We ran r²SCAN+rVV10 on L12 MnNi3 (Pm-3m) and found that its formation energy is -0.20 eV/atom.